According to rev-vdW-DF2, atomic oxygen incorporated interstitially just below the Sc-terminated (010) facet of ScSi (axes c < a < b, the most weakly bound atom of an adsorbed layer of 10.3 O atoms/nm² (6 per cell), with the others left on the surface, most stable site up to 2.15 Å deep) (remark: a whole plane shifted sideways, so it may depend on the slab's size; metastable, as a structure with another adatom moved lies lower) has a frozen-host frequency of the lowest-lying of the three vibrational modes of the oxygen atom of 428 cm^-1, a median of the three oxygen vibration frequencies in the rigid-lattice approximation of 492 cm^-1 and a ν_max(O) (highest of 3 modes, fixed host) of 583 cm^-1.